O₃SrTi (Amm2, No. 38), -0.8% uniaxial strain parallel to [100] | DFT-PBEsol | static εr: 173.2; vs experiment: unstrained O3SrTi (Pm-3m): static permittivity 310 (300 K, at 10-1000 GHz)